Simulation summary

Formula & Space group & Case & Functional & Result \\
\hline
Ruddlesden–Popper Cs2SnI2Cl2 & - & - & HSE06 with spin–orbit coupling & undoped Seebeck coefficient at 900 K 54 uV/K \\
Li4HfIrO6 & C2 & 193Ir Mössbauer spectrum & r2SCAN meta-GGA & Mössbauer quadrupole splitting of iridium -5.45 mm/s; electric field gradient Vzz at Ir -34.0 ×10²¹ V/m²; electric field gradient asymmetry η at the iridium nucleus 0.49 \\